Computed values

Calculations on the (110) facet of HgSb₂ (I4₁/amd) (6.2 Å thick layer) with DFT (LDA) yield a work function of 4.63 eV.
With DFT-PBEsol, we obtain for Ti₂PdSi₂ (P4/mbm) an elastic constant C33 of 228.4 GPa, an elastic constant C44 of 128.9 GPa, a Poisson's ratio (Hill average) of 0.246, a longitudinal speed of sound in a polycrystal of 7.205 km/s, a transverse speed of sound in a polycrystal of 4.180 km/s and an elastic Debye temperature of 566.5 K.
Calculations on the (11-20) facet of Ba₂Pt₆AlP (R-3m) (13.1 Å thick layer) with DFT-r2SCAN yield a work function of 4.29 eV.
With DD-RSH-CAM, we obtain for a Mn-for-Cr substitution in Na₃CrH₆ (R-3) (1/7 substitution) (remark: doubtful) a calculated widest gap near the Fermi level of 5.979 eV.
Calculations on neutral interstitial C in Hf₆ZrC₃N₄ (C2/m) (supercell size: 42 atoms, reference: pure elements) with DFT-HSE06 (remark: doubtful: it includes the strain energy of another functional's geometry) yield a formation energy of 4.78 eV.
With EAM (force field), we obtain for Ti₄Fe (I4/m) (remark: without LO-TO splitting) a highest zone-center phonon frequency of 301 cm-1.
Calculations on a neutral W vacancy in TiWMoAl (F-43m) (32-atom cell) with DFT-PBEsol yield a density of states within about 0.4 eV of the Fermi level of 0.787 states/eV per atom.
With MGGAC, we obtain for BaTeO₄ (P2₁/c) a calculated band gap of 3.60 eV.
With r²SCAN+SOC, we obtain for the (001) facet of Ti₅Mo (P-1) (13.2 Å thick layer) a density of states within about 0.2 eV of the Fermi level of 1.422 states/eV per atom.
Calculations on a neutral C vacancy in Ti2C (P-3m1) (27-atom cell) with DFT-PBEsol yield a density of states within about 0.4 eV of the Fermi level of 0.923 states/eV per atom.
Calculations on NbRhPt₃ (Cmcm) with DFT-HSE06 yield a density of states within about 0.2 eV of the Fermi level of 0.606 states/eV per atom.
Calculations on the (110) facet of BiO₂ (C2/c) (15.4 Å thick layer) with PBEsol+D3(BJ) yield a work function of 5.37 eV.